Computed values

chalcopyrite silver aluminium diselenide was studied in DFT (r2SCAN) (remark: doubtful: it includes the strain energy of another functional's geometry), where its formation enthalpy equals -0.73 eV/atom.

Within SG4, the zirconium titanium oxide ZrTi3O8 (space group Pm) (under uniaxial strain of -1.2% in the [010] direction) is found to have a directionally averaged hole effective mass (harmonic mean) of 1.557 m0, an energy relative to the unstrained structure of 1.791 meV per atom and a uniaxial stress (tension positive) of -3.671 GPa.

Mg2CdZn4O7 (space group R3m) (-1.5% uniaxial strain along [0001]) was studied in DFT-PBEsol, where its electron effective mass equals 0.16 m0.

Within DFT (r2SCAN), 6H-carborundum (shear strain of +1.8% between the [11-20] and [1-100] directions) is found to have an electron effective mass of 0.50 m0. Experimentally, unstrained SiC (6H, P63mc) has an electron mass of 0.61 m_e.